Simulation summary

Within GGA-PBEsol, Al on Si's site in MoSi2 (I4/mmm) (remark: not checked against measurements) is found to have a formation energy relative to that of Al's most stable site (extreme Mo-rich limit, where a native defect costs no energy) of 0.00 eV, a formation energy relative to that of Al's most stable site (extreme Si-rich limit, where a native defect costs no energy) of 1.49 eV and a formation energy relative to that of Al's most stable site (chemical potentials midway between their two extremes) of 0.00 eV.
Within GGA-PBEsol, Al<sub>Zr</sub> in zirconium silicide ZrSi<sub>2</sub> (Cmcm, #63) (remark: not checked against measurements) is found to have a formation energy relative to that of Al's most stable site (extreme Zr-rich limit, where a native defect costs no energy) of 5.03 eV, a formation energy relative to that of Al's most stable site (extreme Si-rich limit, where a native defect costs no energy) of 0.00 eV and a formation energy relative to that of Al's most stable site (chemical potentials midway between their two extremes) of 2.29 eV.
Within RPBE, Al<sub>Si</sub> in ruthenium silicide RuSi (Pm-3m, #221) (remark: not checked against measurements) is found to have a formation energy relative to that of Al's most stable site (extreme Ru-rich limit, where a native defect costs no energy) of 0.00 eV, a formation energy relative to that of Al's most stable site (extreme Si-rich limit, where a native defect costs no energy) of 0.00 eV and a formation energy relative to that of Al's most stable site (chemical potentials midway between their two extremes) of 0.00 eV.
Within r²SCAN, Al<sub>Si</sub> in cobalt silicide CoSi<sub>2</sub> (Fm-3m, #225) (remark: not checked against measurements) is found to have a formation energy relative to that of Al's most stable site (extreme Co-rich limit, where a native defect costs no energy) of 0.00 eV, a formation energy relative to that of Al's most stable site (extreme Si-rich limit, where a native defect costs no energy) of 0.00 eV and a formation energy relative to that of Al's most stable site (chemical potentials midway between their two extremes) of 0.00 eV.
Within RPBE, interstitial Al in NiSi2 (Fm-3m) (remark: not checked against measurements; the real crystal may never be dilute in its defects) is found to have a formation energy relative to that of Al's most stable site (extreme Ni-rich limit, where a native defect costs no energy) of 3.90 eV, a formation energy relative to that of Al's most stable site (extreme Si-rich limit, where a native defect costs no energy) of 3.24 eV and a formation energy relative to that of Al's most stable site (chemical potentials midway between their two extremes) of 3.57 eV.
Al<sub>Si</sub> in nickel silicide Ni<sub>2</sub>Si (Pnma, #62) was studied in r²SCAN (remark: not checked against measurements), where its formation energy relative to that of Al's most stable site (extreme Ni-rich limit, where a native defect costs no energy) equals 0.00 eV, its formation energy relative to that of Al's most stable site (extreme Si-rich limit, where a native defect costs no energy) equals 0.89 eV and its formation energy relative to that of Al's most stable site (chemical potentials midway between their two extremes) equals 0.00 eV.
Al<sub>Nb</sub> in niobium silicide NbSi<sub>2</sub> (P6<sub>2</sub>22, #180) was studied in r²SCAN (remark: not checked against measurements), where its formation energy relative to that of Al's most stable site (extreme Nb-rich limit, where a native defect costs no energy) equals 5.11 eV, its formation energy relative to that of Al's most stable site (extreme Si-rich limit, where a native defect costs no energy) equals 0.00 eV and its formation energy relative to that of Al's most stable site (chemical potentials midway between their two extremes) equals 1.71 eV.
Al on Co's site in CoSi (P213) was studied in r²SCAN (remark: not checked against measurements; may not be converged with the cell's size), where its formation energy relative to that of Al's most stable site (extreme Co-rich limit, where a native defect costs no energy) equals 3.68 eV, its formation energy relative to that of Al's most stable site (extreme Si-rich limit, where a native defect costs no energy) equals 0.33 eV and its formation energy relative to that of Al's most stable site (chemical potentials midway between their two extremes) equals 2.01 eV.
Al<sub>W</sub> in tungsten silicide WSi<sub>2</sub> (I4/mmm, #139) was studied in RPBE (remark: not checked against measurements), where its formation energy relative to that of Al's most stable site (extreme W-rich limit, where a native defect costs no energy) equals 6.67 eV, its formation energy relative to that of Al's most stable site (extreme Si-rich limit, where a native defect costs no energy) equals 0.00 eV and its formation energy relative to that of Al's most stable site (chemical potentials midway between their two extremes) equals 3.03 eV.
Al<sub>Ti</sub> in titanium silicide TiSi<sub>2</sub> (Fddd, #70) (lattice parameters ordered a < b < c) was studied in GGA-PBEsol (remark: not checked against measurements), where its formation energy relative to that of Al's most stable site (extreme Ti-rich limit, where a native defect costs no energy) equals 3.47 eV, its formation energy relative to that of Al's most stable site (extreme Si-rich limit, where a native defect costs no energy) equals 0.00 eV and its formation energy relative to that of Al's most stable site (chemical potentials midway between their two extremes) equals 0.83 eV.
Al<sub>Si</sub> in molybdenum silicide Mo<sub>3</sub>Si (Pm-3n, #223) was studied in RPBE (remark: not checked against measurements), where its formation energy relative to that of Al's most stable site (extreme Mo-rich limit, where a native defect costs no energy) equals 0.00 eV, its formation energy relative to that of Al's most stable site (extreme Si-rich limit, where a native defect costs no energy) equals 0.59 eV and its formation energy relative to that of Al's most stable site (chemical potentials midway between their two extremes) equals 0.00 eV.
Within RPBE, Al on Si's site in PtSi (Pnma) (remark: not checked against measurements; the crystal distorts easily, so it may depend on the cell) is found to have a formation energy relative to that of Al's most stable site (extreme Pt-rich limit, where a native defect costs no energy) of 0.00 eV, a formation energy relative to that of Al's most stable site (extreme Si-rich limit, where a native defect costs no energy) of 0.00 eV and a formation energy relative to that of Al's most stable site (chemical potentials midway between their two extremes) of 0.00 eV.
Within r²SCAN, Al<sub>Si</sub> in titanium silicide TiSi (Pnma, #62) (remark: not checked against measurements) is found to have a formation energy relative to that of Al's most stable site (extreme Ti-rich limit, where a native defect costs no energy) of 0.00 eV, a formation energy relative to that of Al's most stable site (extreme Si-rich limit, where a native defect costs no energy) of 2.27 eV and a formation energy relative to that of Al's most stable site (chemical potentials midway between their two extremes) of 0.00 eV.